Calculated properties

| compound | symmetry | system | method | remark | result |
|---|---|---|---|---|---|
| GaN | - | N-on-Ga antisite, charge +3, Cs symmetry, local vibrational mode: the 6th highest of 6, mostly of atoms other than the defect's N, in a phonon gap | r2SCAN meta-GGA | - | mode KE fraction on an N neighbour at 1.40 Å from the defect N (higher value of 2 such neighbours) 0.33; modal KE fraction (N neighbor, 1.31 Å from defect N) 0.23; mode KE fraction on an N neighbour at 1.40 Å from the defect N (lower value of 2 such neighbours) 0.13; squared amplitude of the normalized mass-weighted eigenvector on a N atom close to the defect 0.13; KE(defect N)/KE(mode) 0.03 |
| InP | - | pair made of a P-on-In antisite and a P-on-In antisite, charge +2, Cs symmetry, local vibrational mode: the 5th highest of 12 found about its light atoms | r2SCAN meta-GGA | the defect has a further local mode, which wasn't calculated; further local modes may be missing; may depend on the cell's size and k-points | share of the mode's kinetic energy on the defect's P with the longer distance to its nearest P 0.36; fraction of the mode's kinetic energy on one P atom 2.29 Å from the defect P (larger fraction of 2 such atoms) 0.18; mode localisation by kinetic energy fraction on the more weakly participating of 2 P neighbours 2.29 Å from the defect's P 0.17; share of the mode's kinetic energy on the defect's P with the shorter distance to its nearest P 0.12; E_kin(atom)/E_kin(mode) for one P at 2.25 Å from the defect P 0.04; fraction of the mode's kinetic energy on one P atom 2.28 Å from the defect P (larger fraction of 2 such atoms) 0.04 |
| beta-Ga2O3 | C2/m | pair made of Li incorporated on the Ga sublattice and N incorporated on the O sublattice, charge +3, at a 4-fold site of Ga and a 3-fold site of O, C1 symmetry, local vibrational mode: the 3rd highest of 3 | r2SCAN meta-GGA | may lie within the host's longitudinal optical band | fraction of the mode's kinetic energy on one O atom 1.73 Å from the defect Li atom 0.64; KE(defect Li)/KE(mode) 0.19 |
| diamond-cubic Ge | Fd-3m | P on Ge's site next to S on Ge's site, at the measured lattice, charge +1, C3v symmetry, local vibrational mode: the highest of 2, 2-fold degenerate | r2SCAN meta-GGA | - | KE(defect P)/KE(mode) 0.74; squared amplitude of the normalized mass-weighted eigenvector on a Ge atom 2.35 Å from the defect P, largest of 3 such values 0.08; 2nd highest kinetic energy distribution (KED) fraction among the 3 germanium atoms 2.35 Å from the defect's phosphorus 0.08; 3rd largest fractional contribution to the mode kinetic energy among the 3 Ge neighbors 2.35 Å away from the P of the defect 0.08 |
| GaAs | - | pair made of a vacancy on the Ga sublattice and interstitial H, charge -2, C3v symmetry, local vibrational mode: the 2nd highest of 2, a bend or wag of H across its bond to As, 2-fold degenerate | r2SCAN meta-GGA | - | KE(defect H)/KE(mode) 0.96; fraction of the mode's kinetic energy on one As atom 1.51 Å from the defect H atom 0.02 |